According to PBEsol, the band of the Hf-O stretch of OH bonded to two Hf (one mode per cell) at the reacting site after the step O-H* + MoOCl4 → O-MoOCl3* + HCl on hydroxylated (-111)-oriented monoclinic HfO2 surface with 2.3 × 10¹⁴ terminal and 2.3 × 10¹⁴ bridging OH per cm² (1.3 nm² cell) (remark: not checked against measurements; other bonds also changed, which the equation doesn't show; the product may have lower forms; less sure, as it couples to atoms that were held; rough, from few k-points) has an in-plane IR intensity per cell (x + y) of 110 km/mol.
According to rev-vdW-DF2, loss of NH3 from Ta(N(CH3)2)5(NH3)* to give Ta(N(CH3)2)5* + NH3* on N-terminated ε-TaN(10-11) has a ΔE_ZPE‡ for the forward reaction of 0.04 eV.
At the r2SCAN level, a Zn atom (neighbours O at 1.92, 1.95, 1.97 and 2.13 Å; nearest metal Zn at 2.69 Å; 2.83 Å from the defect) at interstitial H (charge +1; as a hydroxyl; nearest metals In at 2.7 Å, In at 2.8 Å, Zn at 2.8 Å, In at 2.9 Å and In at 3.1 Å) in amorphous In-Zn oxide (In:Zn = 2:1) (remark: such values missed their lab check; a learned potential made the glass) shows an electric quadrupole interaction constant C_Q(⁶⁷Zn) of 35.2 MHz and a quadrupolar asymmetry of 0.48.
According to PBEsol, a single hafnium adatom at the B-type step edge, with its triangular microfacet, on palladium (111) (remark: the same calculation in r2SCAN+rVV10 missed its lab check on barriers; the adatom is metastable, as it's lower once it enters or rearranges the surface; a lower route may have been missed; the program warned about an electronic state) has a diffusion barrier for hopping along the lower step edge of 0.456 eV.
At the r²SCAN ΔSCF on HSE06+D3(BJ) geometries level, an S atom (bonded to 3 Mo at 2.38 to 2.40 Å; 2.2 Å from the defect's centre; 1.6 Å into the monolayer MoS2 from the interface) at an S vacancy with added 2 F (charge 0; 0.8 Å into the monolayer MoS2 from the interface) in a stack of a-SiO2/1L-MoS2 heterostructure (remark: atoms' shifts narrowly missed their lab check; one small model of the interface) shows a S 2p core-level shift (CLS) referenced to the same atom in the defect-free cell of 0.08 eV.
According to TASK on r²SCAN+rVV10 geometries, the Pt(111)/wz-Al0.67Sc0.33N(0001)/Pt(111) heterostructure under short-circuit conditions (8 cation planes thick, ordered alloy with zigzag chains of the rarer cation, fcc Pt strained to fit the film, abrupt single-domain model, with Mo in place of the metal of the electrode's first plane at its top interface, polarized away from the top interface) (remark: not checked against measurements; an electrode reconstructed) has an out-of-plane E-field in the film (negative if depolarizing) of 9.5 MV/cm.
According to ωB97M-V//ωB97X-D3(BJ), an intermediate of the gas-phase ligand exchange YCl3 + AlI3 → YCl2I + AlClI2 (singlet, with both the old and the new bonds) (remark: not checked against measurements) has an enthalpy at 298 K with respect to the infinitely separated reactants of -158.8 kJ/mol.
According to HSE06, the (Li_Zn–Sn_Ga) defect complex in InGaZnO4 (#10) (with its cations ordered, net spin 1 μB at charge +1 and 0 μB at charge 0) has a configuration-coordinate difference ΔQ between the q = +1 and q = 0 equilibrium geometries of 2.85 amu^½ Å and a largest atomic displacement between the +1 and 0 charge states of 0.17 Å.
According to r2SCAN, Ar trapped at a vacancy of Hf in HfN (#225) (Ar next to 6 N and 12 Hf) has a QTAIM atomic charge q(Ar) of -0.18 e and a V_Bader(Ar) of 14.6 Å³.
According to optB86b-vdW on r²SCAN geometries, Pt migration by the vacancy mechanism in VN (P-6m2) (on V's site, paired with a vacancy of V) (remark: not checked against measurements; a structure wasn't relaxed in its final electronic state) has a solute–vacancy binding enthalpy at 0 K (positive when the pair is bound) of 1.06 eV.
At the HISS level, a trivalent silicon center bonded to one Si and two O atoms near the interface in SiO2-covered Si0.75Ge0.25(110) strained to match Si (1.4 Å into the amorphous SiO2 from interface 1, total charge 0, reaction: Si-H + HCl → Si-Cl + H2) (remark: one path at one site in one model; not checked against measurements) shows an IS energy vs. isolated neutral passivated site + HCl(g) of 0.44 eV, a ΔETS relative to a lone neutral passivated DB and HCl gas of 1.90 eV and a reaction energy from isolated reactants to isolated products of -0.28 eV.
At the HSE06 level, the (Cu_Zn–Na_Zn) defect complex in ZnO (charge 0, spin 1, about Cs symmetry, nucleus: Na with 4 O at 2.17 to 2.25 Å, part of the defect, 3.17 Å from the atom with the most spin) (remark: the isotropic part lacks core polarization) shows a ²³Na Fermi contact term of -0.79 MHz and a b(²³Na) [A∥ = a + 2b] of 0.72 MHz.
At the r²SCAN+rVV10 level, an O atom (bonded to W, and to Al of the surface) of intact adsorbed WOCl4 on bare NiAl(110) (coverage 1.08 per nm²) (remark: partly dissociated, with a bond stretched by over 18%) shows an internuclear distance of the oxygen-tungsten bond of 1.76 Å, a d(O–Al_surf) of 1.92 Å and a vertical distance above the highest heavy atom of the adsorbate-free surface of 2.0 Å.
At the PBE0-D3(BJ)/SMD//B3LYP-D4 with 12 explicit outer waters level, the aqueous equilibrium [Cu(C6H5N3)(H2O)2]⁺ + C6H5N3 ⇌ [Cu(C6H5N3)2(H2O)2]⁺ (ligand, in any protonation state: benzotriazole) (remark: the same calculation in ωB97M-V/SMD missed its lab check; the method's mean absolute error on like measurements is 3.3 log units) shows a base-10 logarithm of the binding constant K at 25 °C of 2.6.
According to PBEsol ΔSCF on r²SCAN+rVV10 geometries, a C atom (in C9H24N3Zr; bonded to 3 H and N; one of 3 alike) of the adsorbed product of the step O-H* + Zr(NEtMe)4 → O-Zr(NEtMe)3* + HNEtMe on hydroxylated (-111) surface of monoclinic ZrO2 with 4.5 bridging OH groups per nm² (coverage 0.75 per nm²) (remark: not checked against measurements; the product may have lower forms) has a C 1s chemical shift relative to C bonded to 3 H and N in gaseous tetrakis(ethylmethylamido)zirconium, averaged over 4 such atoms of -0.85 eV.
According to r²SCAN ΔSCF, a W atom (bonded to 1 O at 2.17 Å and 10 W at 2.71 to 3.22 Å; bonded to the added O; 2.2 Å into the electrode from the electrode's outer plane) at interstitial O (2.5 Å into the electrode from the electrode's outer plane) in a stack of m-HfO2(010) between W(110) electrodes (remark: atoms' shifts narrowly missed their lab check; one small model of the interface) has a W 4f core-level shift (CLS) referenced to the same atom in the defect-free cell of 0.33 eV.
According to r2SCAN, Pmc2₁ MgZnO2 with an Hf-for-Zn substitution level of 3.12% (6.6×10²⁰ cm⁻³) (ordered alloy, periodic array of neutral dopants, at the undoped r2SCAN lattice, no spin-orbit coupling) (remark: not checked against measurements) has a calculated undoped band-gap energy Eg0 of 2.659 eV and a calculated HOMO–LUMO gap of the doped supercell over the sampled k-points of 0.489 eV.
According to PBEsol, the band of the S-H stretch of weakly hydrogen-bonded SH bonded to Zn (one mode per cell) on zincblende ZnS(110) surface with one H2S adsorbed per surface Zn atom and 1/3 of the molecules dissociated to SH + H (1.2 nm² cell) has an average bond length for the stretching mode of 1.370 Å.
At the B3LYP-D4/C-PCM level, the aqueous Si–O cleavage reaction between NH2OH (reacting at its O site) and Si(OSiH3)2F-OSiH3 (a molecular model of SiO2) (3 further explicit waters, etchant at 1 mol/L, associative path) (remark: this method missed its lab check) shows a ΔG at 25 °C from the lower to the upper of the two points defining the ωB97M-V barrier of 78.0 kJ/mol.
According to r²SCAN ΔSCF on r²SCAN+rVV10 geometries, a Hf atom (bonded to 4 N, and to O of the surface) of intact adsorbed Hf(NEt2)4 on amorphous SiO2 with 4.1 F per nm² (coverage 0.69 per nm²) (remark: its lab check passed, but had no case like this; one small patch, and a learned potential made the glass; the surface is metastable, as it has a lower form; its calibration, in a metal, may not carry over; less sure for a transition metal in a compound) has a binding energy Eb of the hafnium 4f7/2 level with respect to the vacuum level of the surface without adsorbates (calibrated to one measured line) of 21.17 eV.
At the r2SCAN level, Fe migration by the interstitial mechanism in Hf (P63/mmc) shows a Fe magnetic moment in the lowest-energy configuration of 0 μ_B, a ground-state relaxation volume of 14.7 Å³ and a minimum Fe-Hf distance in the ground state of 2.38 Å.
According to r2SCAN, an O atom (bonded to 3 Ga; 2.66 Å from the defect) at an O vacancy (charge 0; the missing O was bonded to 4 Ga; nearest metals Ga at 1.2 Å, Ga at 1.7 Å, Ga at 2.2 Å, Ga at 2.5 Å and Ga at 3.5 Å) in Ga2O3 in the amorphous state (remark: such values missed their lab check; a learned potential made the glass) has a C_Q(¹⁷O) of 6.03 MHz and a quadrupolar asymmetry of 0.52.
According to r²SCAN+rVV10, the etch step *InF4 + HCl(g) → *InF4-Cl + H (on 1 F) (HCl splitting its H-Cl bond) on fluorinated bixbyite In2O3(111), with 10.1 F per nm² (1.78 nm² cell) (remark: not checked against measurements; other bonds change too; the product isn't quite the equation's; the surface has many forms, and lower ones may exist) has a reaction energy ΔEr (product relative to isolated reactants) of -0.77 eV.
According to LDA, sphalerite-structure AlN:(Be,Si) with 25 at.% Be and 25 at.% Si relative to all cations (stress-free, one quasi-random Al24Be12Si12N48 cell) (remark: not checked against measurements) has a relative energy with respect to the wurtzite phase of 12.3 meV per formula unit.